Computed values

formula, space group, method, total magnetic moment per atom [μB/atom]
Be3Cu2Te4, "P-4m2, No. 115", r²SCAN+rVV10, 0.00